## orthorhombic Si3C (#44)
GFN1-xTB (tight binding) results
density of states within about 0.4 eV of the Fermi energy: 0.098 states/eV per atom
shear modulus (VRH average): 65.85 GPa
VRH Young's modulus: 169.1 GPa
enthalpy of mixing ΔH_mix with respect to pure P63/mmc silicon and P63/mmc carbon: 152.9 meV atom⁻¹
polycrystalline Poisson's ratio ν (Hill average): 0.284
empirically estimated Vickers hardness: 9.944 GPa